First-principles data

tetragonal Ag<sub>2</sub>In<sub>2</sub>TiZr (#115) was studied in DFT (PBEsol), where its highest Γ-point phonon frequency of the simulation cell equals 214.5 cm-1 and its energy of mixing ΔE<sub>mix</sub> (reference states: ZrAgIn and TiAgIn, both in space group F-43m) equals 9.241 meV per atom.

monoclinic S<sub>5</sub>SeTeZn<sub>7</sub> (#8) was studied in HSE06 hybrid DFT, where its highest Γ-point phonon frequency of the simulation cell equals 331.6 cm-1 and its energy of mixing ΔE<sub>mix</sub> (reference states: Zn<sub>7</sub>Se<sub>6</sub>Te and Zn<sub>7</sub>S<sub>6</sub>Te, both in space group Imm2) equals 2.158 meV per atom.

Within PET-OMat-S (machine-learned potential), orthorhombic AlGa<sub>2</sub>HgY (#22) is found to have a highest Γ-point phonon frequency of the simulation cell of 266.1 cm-1.

monoclinic Be<sub>2</sub>SSe<sub>2</sub>Te<sub>3</sub>Zn<sub>4</sub> (#8) was studied in HSE06 hybrid DFT, where its highest Γ-point phonon frequency of the simulation cell equals 533.4 cm-1 and its energy of mixing ΔE<sub>mix</sub> (reference states: BeZn<sub>2</sub>SeTe<sub>2</sub> and BeZn<sub>2</sub>SeS<sub>2</sub>, both in space group P3m1) equals 1.847 meV per atom.

Within r2SCAN meta-GGA, cubic CaF<sub>8</sub>Sr<sub>3</sub> (#221) is found to have a highest Γ-point phonon frequency of the simulation cell of 370.1 cm-1 and an energy of mixing ΔE<sub>mix</sub> (reference states: CaF<sub>2</sub> and SrF<sub>2</sub>, both in space group Fm-3m) of 11.41 meV per atom.

NaLiCa2AsP (Pmm2) (1 + 1 superlattice) was studied in r2SCAN meta-GGA, where its highest Γ-point phonon frequency of the simulation cell equals 314.4 cm-1.

Within DFT (PBEsol), cubic mercury(II) telluride (#216) is found to have a highest Γ-point phonon frequency of the simulation cell of 132.1 cm-1.

Al2Te5 (I4/m) was studied in DFT (PBEsol), where its highest Γ-point phonon frequency of the simulation cell equals 335.5 cm-1.